Computed values

With ωB97M-V/SMD//B3LYP-D4, we obtain for the third transition state in the aqueous oxidation of the Si-Ge bond of Si(OH)3-GeH3 (a cluster model of SiGe) by peracetic acid (3 further explicit waters, etchant at 1 mol/L, multistep oxidation; at this point: Ge-O forms, Si-Ge breaks, O-O breaks and H transfer) a Wiberg bond order (WBO) of the silicon–germanium bond to the leaving group of 0.68, a partial charge on the central Si from IAO population analysis of 1.62 e and an IAO charge on the leaving Ge of 0.17 e.

Calculations on the second intermediate species formed when an aqueous HF2⁻ ion breaks the silicon–germanium bond of the SiGe model compound SiH(GeH3)(SiH3)-GeH3 (3 further explicit waters, etchant at 1 mol/L, associative path; at this point: with the bond broken and a new group on the center) with ωB97M-V/SMD//B3LYP-D4 yield a Wiberg bond order (WBO) of the silicon–germanium bond to the leaving group of 0.07, a partial charge on the central Si from IAO population analysis of 0.69 e, an IAO charge on the leaving Ge of -0.31 e and a Wiberg bond index (WBI) for the new Si-F bond of 0.52.

With ωB97M-V/SMD//B3LYP-D4, we obtain for water-solvated Si(GeH3)2(OH)-GeH3 (starting structure, before any attack on the bond at the dash) a Wiberg bond order (WBO) of the silicon–germanium bond to the leaving group of 0.94, a partial charge on the central Si from IAO population analysis of 0.64 e, an IAO charge on the leaving Ge of 0.19 e, an E(HOMO) of -9.041 eV and an E_LUMO (possibly a diffuse state) of 0.870 eV.

Calculations on the first intermediate in the aqueous cleavage of the Si-Ge bond of SiH(GeH3)(SiH3)-GeH3 (a cluster model of SiGe) by water (3 further explicit waters, in pure water, associative path; at this point: adduct) with ωB97M-V/SMD//B3LYP-D4 yield a Wiberg bond order (WBO) of the silicon–germanium bond to the leaving group of 0.36, a partial charge on the central Si from IAO population analysis of 0.59 e, an IAO charge on the leaving Ge of -0.20 e and a Wiberg bond index (WBI) for the new Si-O bond of 0.55.

Calculations on the first TS in the aqueous-phase, HF-promoted hydrolysis of the Si-Ge bond of SiGe modeled as the cluster SiH2(GeH3)-GeH3 (3 further explicit waters, etchant at 1 mol/L, direct path with no adduct; at this point: Si-O forms, Si-Ge breaks and H transfer) with ωB97M-V/SMD//B3LYP-D4 yield a Wiberg bond order (WBO) of the silicon–germanium bond to the leaving group of 0.43, a partial charge on the central Si from IAO population analysis of 0.70 e, an IAO charge on the leaving Ge of -0.23 e and a forming-bond Si–O Wiberg index of 0.50.

Calculations on the second transition state in the aqueous cleavage of the Si-Ge bond of SiH(OH)2-GeH3 (a cluster model of SiGe) by HF (3 further explicit waters, etchant at 1 mol/L, associative path; at this point: Si-Ge breaks) with ωB97M-V/SMD//B3LYP-D4 yield a Wiberg bond order (WBO) of the silicon–germanium bond to the leaving group of 0.24, a partial charge on the central Si from IAO population analysis of 1.66 e and an IAO charge on the leaving Ge of -0.36 e.

Calculations on the first transition state in the aqueous oxidation of the Si-Ge bond of SiH(SiH3)2-GeH3 (a cluster model of SiGe) by HO2⁻ (3 further explicit waters, etchant at 1 mol/L, multistep oxidation; at this point: Si-O forms) with ωB97M-V/SMD//B3LYP-D4 yield a Wiberg bond order (WBO) of the silicon–germanium bond to the leaving group of 0.97, a partial charge on the central Si from IAO population analysis of 0.16 e, an IAO charge on the leaving Ge of 0.24 e and a forming-bond Si–O Wiberg index of 0.17.

With ωB97M-V/SMD//B3LYP-D4, we obtain for the second transition state in the aqueous oxidation of the Si-Ge bond of SiH(GeH3)(OH)-GeH3 (a cluster model of SiGe) by HO2⁻ (3 further explicit waters, etchant at 1 mol/L, multistep oxidation; at this point: Ge-O forms, Si-Ge breaks, O-O breaks and H transfer) a Wiberg bond order (WBO) of the silicon–germanium bond to the leaving group of 0.59, a partial charge on the central Si from IAO population analysis of 1.02 e and an IAO charge on the leaving Ge of 0.06 e.